With GGA-PBEsol, we obtain for Nb substituting for V in a sheet of VSe2 (under +1.5% of biaxial strain in its plane, 8.33% Nb) (remark: not the ground state) a mean density of states in a window of roughly ±0.4 eV centred on E<sub>F</sub> of 0.587 states/eV per atom and a DOS spin polarization near E<sub>F</sub> of -1.64 %.
With MACE-MPA-0 (machine-learned potential), we obtain for a neutral vacant N site (Va<sub>N</sub>) in r-boron nitride (R3m) (N-rich limit, 50-atom supercell) (remark: doubtful: it includes the strain energy of another functional's geometry) a formation energy of 6.39 eV.
Calculations on the (11-20) facet of Cd<sub>2</sub>MgSeTe<sub>2</sub> (P3m1) (4.5 Å thick layer) with HSE06@PBE yield a CBM depth below vacuum of 3.20 eV.
With r²SCAN, we obtain for ordered CdS0.25Se0.25Te0.5 (No. 160) a formation energy of -0.63 eV atom⁻¹.
Calculations on the (1 1 1) facet of elemental tantalum (Ta) (Im-3m) (4.8 Å thick layer) with EAM (force field) yield a surface energy σ of 2.55 J/m². Measurements on Ta (Im-3m) find a mean surface energy of 2.5 J/m² (at the melting point).
With r²SCAN, we obtain for a neutral Zr vacancy in Ba2ZrTiO6 (Fm-3m) (40-atom cell) (remark: doubtful: the moment doesn't fit the electron count, so bands are partly filled on this k-mesh) a total spin magnetic moment of the cell of 3.334 μ_B and a highest spin magnetic moment among all atomic sites of 0.394 μ_B.
With r2SCANh, we obtain for an In-on-Ge substitution (In<sub>Ge</sub>) (site 3 of 3) in ordered Sn<sub>0.25</sub>Ge<sub>0.375</sub>Si<sub>0.375</sub> (P3m1) (substitution level 1/12) (remark: doubtful: the moment doesn't fit the electron count, so bands are partly filled on this k-mesh) a calculated E<sub>LUMO</sub> − E<sub>HOMO</sub> of 0.000 eV, a total spin magnetic moment of the cell of 0.538 μ_B and a highest spin magnetic moment among all atomic sites of 0.082 μ_B.
With GGA-PBE, we obtain for the (10-10) facet of indium monophosphide (InP) (P6<sub>3</sub>/mmc) (10.1 Å thick layer) a mean density of states in a window of roughly ±0.2 eV centred on E<sub>F</sub> of 0.485 states/eV per atom.
Calculations on the (10-10) facet of WZ aluminium arsenide (13.9 Å thick layer) with WC yield a CBM depth below vacuum of 3.95 eV. In experiments on AlAs (F-43m), the electron affinity is 3.5 eV (approximate value).
With GGA-PBEsol, we obtain for the (0 1 0) facet of NiPtGe<sub>2</sub> (P2<sub>1</sub>/c) (14.8 Å thick layer) a vacuum work function of 4.67 eV.
With optB88-vdW, we obtain for a sheet of Re3Se4Cl (P-1) (2 layers) a CBM depth below vacuum of 5.24 eV.
Calculations on a neutral B interstitial defect (B<sub>i</sub>) in NiAs-type nickel monotelluride (P6<sub>3</sub>/mmc) ((0001) biaxial strain ε = +0.5%, 32-atom cell, Te-rich limit) with GGA-PBEsol yield a formation energy of 2.78 eV.
With GGA-PBE, we obtain for V<sub>2</sub>CN (P4/mmm) a volume of 8.9 Å3/atom.
Calculations on the (1 0 0) facet of WTaN<sub>2</sub> (Imm2) (4.4 Å thick layer) with r²SCAN yield a surface energy σ of 2.85 J/m².
With PET-OMat-S (machine-learned potential), we obtain for the (0 1 0) facet of ordered PbS<sub>0.8</sub>Se<sub>0.2</sub> (C2/m) (4.3 Å thick layer) a surface energy σ of 0.18 J/m².
Calculations on a Ru-on-Ti substitution (Ru<sub>Ti</sub>) in a sheet of ordered TiCl<sub>1.5</sub>Br<sub>1.5</sub> (substitution level 1/8) with RPBE (remark: doubtful) yield a vacuum work function of 5.00 eV.
With GGA-PBE, we obtain for gallium monoselenide (GaSe) (P6<sub>3</sub>/mmc) a mean density of states in a window of roughly ±0.4 eV centred on E<sub>F</sub> of 0.301 states/eV per atom.
Calculations on the (11-20) surface of PtTe (R-3m) (5.9 Å film) with WC yield a vacuum work function of 4.59 eV.
Calculations on the (1 0 0) facet of lithium manganese arsenate (LiMnAsO<sub>4</sub>) (I-4) (12.4 Å thick layer) with PET-OMat-S (machine-learned potential) yield a surface energy σ of 0.57 J/m².
With PET-OMat-S (machine-learned potential), we obtain for ordered In<sub>0.2</sub>Ga<sub>0.8</sub>Sb (R3m) a volume of 31.3 Å3/atom.
With GGA-PBEsol, we obtain for an isolated sheet of AlBN<sub>2</sub> a calculated bandgap energy of 3.43 eV.
Calculations on the (1 1 0) facet of L10 PtNi (7.6 Å thick layer) with PET-OMat-S (machine-learned potential) yield a surface energy σ of 2.13 J/m².
With GGA-PBE, we obtain for Rb2NiO2 (I4/mmm) a C<sub>44</sub> of 8.94 GPa, a highest spin magnetic moment among all atomic sites of 1.180 μ_B, a Poisson's ratio (Voigt–Reuss–Hill average) of 0.291, a v<sub>L</sub> (polycrystal) of 3.278 km/s, a transverse acoustic velocity v<sub>T</sub> in polycrystalline form of 1.781 km/s and a θ<sub>D</sub> from elastic constants of 205.8 K.
Calculations on ilmenite-type zinc tin trioxide (R-3) with GGA-PBE yield a unit cell dimension a of 5.378 Å, a unit-cell parameter c of 14.29 Å, a crystallographic density D<sub>x</sub> of 6.458 g/cm³, a nearest-neighbor distance averaged over all atoms of 2.058 Å and a shortest nearest-neighbor distance of 2.055 Å. When it is measured, a = 5.284, c = 14.091 Å (ilmenite, powder X-ray diffraction).